First-principles data

[rev-vdW-DF2] Ru(C2H5)(CO)2/Ru(0001) adsorption system: shortest bond from adsorbate Ru to surface Ru = 2.45 Å, shortest bond from adsorbate C to surface Ru = 2.00 Å, longest Ru-C bond length within the adsorbate = 2.35 Å, C-C bond length within the adsorbate = 1.49 Å, Ru-H bond length within the adsorbate = 1.88 Å, C-H bond length within the adsorbate = 1.19 Å